{"formula": "CdZn3S3Se", "sg": "Cm, #8", "case": "(010) surface, 7.8 Å slab", "xc": "N12-SX", "computed E_gap [eV]": 3.4}
{"formula": "ScCr2Te4", "sg": "C2/m", "xc": "DFT (LDA)", "computed E_gap [eV]": 0.0}
{"formula": "Mn2Ir", "case": "(010) thin film, ca. 7 Å thick, outermost iridium exchanged for cobalt", "xc": "DFT-PBEsol", "remark": "doubtful", "computed E_gap [eV]": 0.0}
{"formula": "PtGeS4", "sg": "P2/m, #10", "xc": "HSE06+D3", "computed E_gap [eV]": 2.0}
{"formula": "Cu5Sb", "case": "(010) film, about 8 Å thick, with As for the outermost Sb", "xc": "hybrid DFT (HSE06)", "computed E_gap [eV]": 0.0}
{"formula": "MnPt2Sn4", "sg": "R-3m, #166", "case": "(0001) surface, 9.1 Å slab", "xc": "PBEsol+DMFT", "computed E_gap [eV]": 0.0}
{"formula": "Pb2SnS3", "sg": "Immm, #71", "case": "(100) surface, 8.3 Å slab", "xc": "hybrid DFT (HSE06)", "computed E_gap [eV]": 1.7}
{"formula": "Ba4IrS6", "sg": "R-3c", "xc": "DFT-PBEsol", "computed E_gap [eV]": 0.0}
{"formula": "NiPtO3", "sg": "R-3, #148", "case": "(11-20) surface, 7.7 Å slab", "xc": "HISS", "remark": "not the ground state", "computed E_gap [eV]": 1.1}
{"formula": "SrCu2As2", "case": "(100) thin film, thickness ≈ 11 Å, indices referred to the ordered cell, Ag substituted for the outermost Cu", "xc": "hybrid DFT (HSE06)", "computed E_gap [eV]": 0.0}
{"formula": "TiWN", "sg": "I41md, #109", "case": "(110) surface, 6.0 Å slab", "xc": "DFT-PBEsol", "computed E_gap [eV]": 0.0}
{"formula": "MgTiAu4", "sg": "Cmmm, #65", "xc": "hybrid DFT (HSE06)", "computed E_gap [eV]": 0.0}
{"formula": "NiAl12", "sg": "Im-3, #204", "case": "(001) surface, 3.7 Å slab", "xc": "r2SCAN+rVV10", "computed E_gap [eV]": 0.0}
{"formula": "Lu2Cu2O5", "sg": "C2/m", "xc": "DFT-PBEsol", "computed E_gap [eV]": 0.0}
{"formula": "Sc6Ru5", "sg": "Immm, #71", "xc": "hybrid DFT (HSE06)", "computed E_gap [eV]": 0.0}
{"formula": "Cd2HgZn2S5", "sg": "Cm", "case": "(010) surface, 4.0 Å film", "xc": "hybrid DFT (HSE06)", "computed E_gap [eV]": 3.0}
{"formula": "Ru2AlSi", "sg": "P4/mmm", "case": "(110) surface, 6.2 Å film", "xc": "hybrid DFT (HSE06)", "computed E_gap [eV]": 0.0}
{"formula": "Zr2GaC MAX phase", "case": "(10-10) surface, 14.3 Å slab", "xc": "DFT (r2SCAN)", "computed E_gap [eV]": 0.0}
{"formula": "BaIrNiZn", "sg": "R3m", "case": "(11-20) surface, 6.4 Å film", "xc": "hybrid DFT (HSE06)", "computed E_gap [eV]": 0.0}
{"formula": "NiCu", "case": "(001) thin film, ca. 12 Å thick, outermost copper exchanged for manganese", "xc": "hybrid DFT (HSE06)", "computed E_gap [eV]": 0.0}
{"formula": "LaNi2SnP", "sg": "P4/nmm", "case": "(100) surface, 10.6 Å film", "xc": "hybrid DFT (HSE06)", "computed E_gap [eV]": 0.0}
{"formula": "BiSbSe4", "sg": "P-1, #2", "xc": "HSE06+D3", "computed E_gap [eV]": 1.2}
{"formula": "ZnGaAsS", "sg": "R3m, #160", "xc": "r2SCAN+D3(BJ)", "computed E_gap [eV]": 1.6}
{"formula": "Pd2Si", "sg": "Fm-3m, #225", "xc": "hybrid DFT (HSE06)", "computed E_gap [eV]": 0.0, "experimental value": "Pd2Si (P-62m): band gap 0 eV (a metal, no gap)"}
{"formula": "Zr4GaC", "sg": "P4/mcc, #124", "xc": "hybrid DFT (HSE06)", "computed E_gap [eV]": 0.0}
{"formula": "ScPdAuZn", "sg": "F-43m, #216", "case": "(110) surface, 13.5 Å slab", "xc": "HISS+SOC", "computed E_gap [eV]": 0.0}
{"formula": "Ti5In4Ga", "sg": "P4/mmm", "case": "(110) surface, 4.1 Å film", "xc": "hybrid DFT (HSE06)", "computed E_gap [eV]": 0.0}
{"formula": "Fe2Pt2Ni5", "case": "(100) film, about 12 Å thick (on the ordered crystal's own axes)", "xc": "hybrid DFT (HSE06)", "computed E_gap [eV]": 0.0}
{"formula": "MnPtS4", "sg": "P2/m, #10", "xc": "DFT (LDA)", "computed E_gap [eV]": 0.0}
{"formula": "IrRh3", "sg": "I4/mmm, #139", "xc": "DFT (LDA)", "computed E_gap [eV]": 0.0}
{"formula": "Rb6Tl3As2P", "sg": "C2", "xc": "hybrid DFT (HSE06)", "computed E_gap [eV]": 0.7}
{"formula": "SnSi4C3Ge2", "sg": "Imm2, #44", "xc": "DFT (LDA)", "computed E_gap [eV]": 0.0}